Calculations on CaCd2Sb2 (space group No. 164) with r2SCAN+rVV10 yield a minimum optical phonon frequency at q = 0 of 49 cm-1, a maximum zone-center phonon frequency with LO-TO splitting of 194 cm-1 and an average frequency of the IR-active modes of 136 cm-1. In experiments on LiHg3 (P63/mmc), the formation enthalpy is -113 kJ/mol. With r²SCAN, we obtain for LiHg3 (space group No. 225) a formation energy of -0.18 eV/atom. With a fit to the RPA's screening (on r2SCAN's bands), we obtain for rock-salt sodium iodide a range-separation parameter of 1.12 Å⁻¹. Calculations on SrSi6N8 (space group No. 44) with r²SCAN yield a conduction-band density of states effective mass of 2.10 m₀, an effective electron mass mn* in the direction of lowest mass of 0.98 m₀, an electron effective mass in the heaviest direction of 3.69 m₀, an energy separation to the next conduction band at the CBM of 1.25 eV, a hole DOS mass of 3.67 m₀ and a lowest hole effective mass in any crystal direction of 0.82 m₀. With Boltzmann equation in r2SCAN+rVV10, we obtain for NdB2N2Br3 (space group No. 28) (temperature: 300) a mean relative phonon linewidth at 300 K (dispersion-corrected r2SCAN) of 9.7 %. Calculations on Dy2TiAl3 (space group No. 166) with r²SCAN yield an average volume per atom of 20.8 Å³/atom. Calculations on YNi2Pt3 (space group No. 191) (element: Y) with a learned potential, harmonic, on a structure that the potential relaxed and DFT didn't yield a lowest Γ-point optical phonon frequency from a machine-learned potential (negative if imaginary) of -15 cm-1, a maximum phonon frequency at Γ from a machine-learned interatomic potential (no NAC) of 310 cm-1, a lowest cell-doubling zone-boundary phonon frequency (MLIP, imaginary modes shown as negative) of -31 cm-1, a MLIP minimum phonon frequency ω_min (negative if imaginary, otherwise 0) of -31 cm-1 and a maximum phonon frequency (machine-learning potential) of 325 cm-1. Calculations on Pb2GeBr6 (space group P31m) with r2SCAN+rVV10 yield a density ρ of 5.73 g/cm3, a signed distance to the hull of all other phases (positive above) of 28 meV/atom and a cohesive energy Ec of 2.97 eV/atom. With r²SCAN, we obtain for Zr2PTe (space group No. 194) (spin-unpolarized) a formation energy of -1.37 eV/atom. With r²SCAN, we obtain for LaInTe2 (space group No. 166) a magnetization M of 0.00 μ_B/atom. With r²SCAN, we obtain for TmTl8 (space group No. 139) an average volume per atom of 28.4 Å³/atom. When BaF2 (phase not stated) is measured, the refractive index is 1.4741 (cubic). With r2SCAN, of the electrons alone, at long wavelengths, we obtain for BaF2 (barium fluoride) (space group No. 164) a refractive index anisotropy (Δn) of 0.082 and a refractive index n of 1.527.